Calculated properties

r2SCAN+rVV10 gives amorphous tantalum barium oxide (Ba/(Ta+Ba) = 0.33) (remark: a learned potential made the glass) an optical dielectric constant of 3.71 and a static relative permittivity of 15.4. r2SCAN+rVV10 gives a-B-Al-O (cation ratio B:Al = 65:35) (remark: a learned potential made the glass) an optical dielectric constant of 2.32 and a static relative permittivity of 4.66. r2SCAN+rVV10 predicts that a-Li3PS4 (remark: a learned potential made the glass) has an optical dielectric constant of 4.37 and a static relative permittivity of 10.1. r2SCAN+rVV10 predicts that amorphous Mg50Al40Si10 oxide (remark: a learned potential made the glass) has an optical dielectric constant of 2.76 and a static relative permittivity of 9.26. r2SCAN+rVV10 predicts that amorphous hafnium aluminum zirconium oxide (Hf0.76Al0.12Zr0.12O1.94) (remark: a learned potential made the glass) has an optical dielectric constant of 4.34 and a static relative permittivity of 19.7. r2SCAN+rVV10 gives a-AlBSiON (21.5 at.% Al, 10.2 at.% B, 7.4 at.% Si, 57.8 at.% O and 3 at.% N) (remark: a learned potential made the glass) an optical dielectric constant of 2.59 and a static relative permittivity of 6.60. r2SCAN+rVV10 predicts that a-Se-As-Ge (42 at.% As and 13 at.% Ge, balance Se) (remark: a learned potential made the glass) has an optical dielectric constant of 8.17 and a static relative permittivity of 11.8. r2SCAN+rVV10 predicts that amorphous Si51B32Ge17 oxide (remark: a learned potential made the glass; the cells have voids) has an optical dielectric constant of 2.18 and a static relative permittivity of 3.82. r2SCAN+rVV10 predicts that a-Zr-Ti-O (cation ratio Zr:Ti = 81:19) (remark: a learned potential made the glass) has an optical dielectric constant of 4.95 and a static relative permittivity of 25.7. r2SCAN+rVV10 predicts that a-SiZrLaON (23.7 at.% Si, 6.8 at.% Zr, 5.4 at.% La, 53.8 at.% O and 10.2 at.% N) (remark: a learned potential made the glass) has an optical dielectric constant of 3.29 and a static relative permittivity of 10.7. r2SCAN+rVV10 gives a-IZO (In:Zn = 85:15) (remark: a learned potential made the glass) an optical dielectric constant of 4.53 and a static relative permittivity of 15.2. r2SCAN+rVV10 predicts that amorphous Si54B40Li6 oxide (remark: a learned potential made the glass) has an optical dielectric constant of 2.21 and a static relative permittivity of 4.02.